First-principles data

When a random distribution of C on the N sublattice of hafnium(III) nitride (HfN) (Fm-3m) (5.8 per 100 lattice sites, or 12% of the N sites, atoms at rest, averaged over directions) is calculated with PBEsol + Kubo-Greenwood (remark: not checked against measurements), the residual (zero-temperature) resistivity is 3.4 μΩ-cm and the ratio of residual resistivity ρ_0 to defect content is 0.59 μΩ cm per % of sites.
When silicon atoms randomly occupying vanadium lattice sites in trivanadium silicide (V3Si) (Pm-3n) (6.2 per 100 lattice sites, or 8% of the V sites, atoms at rest, averaged over directions) is calculated with r2SCAN + Kubo-Greenwood on PBEsol geometries (remark: not checked against measurements), the residual (zero-temperature) resistivity is 124 μΩ-cm and the ratio of residual resistivity ρ_0 to defect content is 20 μΩ cm per % of sites.